Calculated properties

Compound & Space group & Case & Functional & Electron effective mass [m₀] \\
\hline
ZnB₂O₄ & I4/m, tetragonal & - & r2SCAN meta-GGA & 0.63 \\
rocksaline MgMoN₂ & - & +1% uniaxial strain along [11-20] & TASK & 0.56 \\